DFT results

[transition-state theory on HSE06-D3(BJ)//r2SCAN+rVV10] (101) surface of α-cristobalite SiO2 with 4.9 single Si-OH groups per nm², reaction O-H* + Hf(MeCp)2Me(OMe) → O-Hf(MeCp)2(OMe)* + CH4 (Hf(MeCp)2Me(OMe) = methoxo(methyl)bis(methylcyclopentadienyl)hafnium), 1.63 nm² cell, gas at 10 Pa (remark: r2SCAN+rVV10 missed its lab check on sticking probabilities; an upper limit; with estimated vibrations): common logarithm of the net per-site reaction rate in s⁻¹ at 150 °C, competition from other reactions ignored = -1.9, common logarithm of the net per-site reaction rate in s⁻¹ at 250 °C, competition from other reactions ignored = -2.5, common logarithm of the net per-site reaction rate in s⁻¹ at 350 °C, competition from other reactions ignored = -2.8, common logarithm of the net per-site reaction rate in s⁻¹ at 450 °C, competition from other reactions ignored = -3.1
[transition-state theory on optB88-vdW//r2SCAN+rVV10] OH-terminated amorphous HfO2 (6.7 OH nm⁻²), reaction O-H* + CoCp(CO)2 → O-Co(CO)2* + CpH (CoCp(CO)2 = dicarbonyl(cyclopentadienyl)cobalt), 1.19 nm² cell, gas at 10 Pa (remark: r2SCAN+rVV10 missed its lab check on sticking probabilities; one patch of a glass that a learned potential made; other bonds change too; the saddle may be that of another motion; with estimated vibrations): common logarithm of the net per-site reaction rate in s⁻¹ at 150 °C, competition from other reactions ignored = -10.4, common logarithm of the net per-site reaction rate in s⁻¹ at 250 °C, competition from other reactions ignored = -8.6, common logarithm of the net per-site reaction rate in s⁻¹ at 350 °C, competition from other reactions ignored = -7.3, common logarithm of the net per-site reaction rate in s⁻¹ at 450 °C, competition from other reactions ignored = -6.4
[transition-state theory on rev-vdW-DF2//r2SCAN+rVV10] TiN(111) with F adsorbed at full coverage in the would-be N positions of the next layer, reaction F* + HfCp(NMe2)3 → NMe2* + Hf(C5H5)F(NMe2)2 (HfCp(NMe2)3 = (cyclopentadienyl)tris(dimethylamido)hafnium), 0.93 nm² cell, gas at 10 Pa (remark: this method missed its lab check on sticking probabilities; a lower path may exist; a structure isn't fully relaxed; crowded by its periodic images): common logarithm of the net per-site reaction rate in s⁻¹ at 150 °C, competition from other reactions ignored = -31.3, common logarithm of the net per-site reaction rate in s⁻¹ at 250 °C, competition from other reactions ignored = -26.4, common logarithm of the net per-site reaction rate in s⁻¹ at 350 °C, competition from other reactions ignored = -23.1, common logarithm of the net per-site reaction rate in s⁻¹ at 450 °C, competition from other reactions ignored = -20.7
[transition-state theory on rev-vdW-DF2//r2SCAN+rVV10] bare W(110), reaction Hf(NEtMe)4 → Hf(NEtMe)3* + NEtMe* (Hf(NEtMe)4 = tetrakis(ethylmethylamido)hafnium) at a full inhibitor layer of aniline (bound by aniline → C6H6N* + ½ H2; 2.7 per nm²), 1.48 nm² cell, gas at 10 Pa (remark: not checked against measurements; from a constrained structure, not a true saddle; the final products' energy is unknown; the inhibitors move aside, over an unknown barrier; with estimated vibrations): common logarithm of the net per-site reaction rate in s⁻¹ at 150 °C, competition from other reactions ignored = -38.8, common logarithm of the net per-site reaction rate in s⁻¹ at 250 °C, competition from other reactions ignored = -32.7, common logarithm of the net per-site reaction rate in s⁻¹ at 350 °C, competition from other reactions ignored = -28.6
[transition-state theory on r2SCAN+rVV10] clean Ru(0001), reaction CoCp2 → C10H9Co* + H* (by C-H scission; CoCp2 = bis(cyclopentadienyl)cobalt) at a full inhibitor layer of acetylacetone (enol) (bound by Hacac → C5H7O2* + ½ H2; 2.5 per nm²), 1.57 nm² cell, gas at 10 Pa (remark: not checked against measurements; an unconfirmed saddle; assumes that the H is carried off; the inhibitors move aside, over an unknown barrier; with estimated vibrations): common logarithm of the net per-site reaction rate in s⁻¹ at 150 °C, competition from other reactions ignored = 0.5, common logarithm of the net per-site reaction rate in s⁻¹ at 250 °C, competition from other reactions ignored = 0.2, common logarithm of the net per-site reaction rate in s⁻¹ at 350 °C, competition from other reactions ignored = 0.1
[transition-state theory on rev-vdW-DF2//r2SCAN+rVV10] clean Cu(111), reaction Hf(NMe2)4 → C8H23HfN4* + H* (by C-H scission; Hf(NMe2)4 = tetrakis(dimethylamido)hafnium) at a full inhibitor layer of butanoic acid (bound by nPrCOOH → C4H7O2* + ½ H2; 6.1 per nm²), 1.48 nm² cell, gas at 10 Pa (remark: not checked against measurements; a surface atom is drawn up, over an unknown barrier; from a constrained structure, not a true saddle; the final products' energy is unknown; with estimated vibrations): common logarithm of the net per-site reaction rate in s⁻¹ at 150 °C, competition from other reactions ignored = -44.8, common logarithm of the net per-site reaction rate in s⁻¹ at 250 °C, competition from other reactions ignored = -37.3, common logarithm of the net per-site reaction rate in s⁻¹ at 350 °C, competition from other reactions ignored = -32.2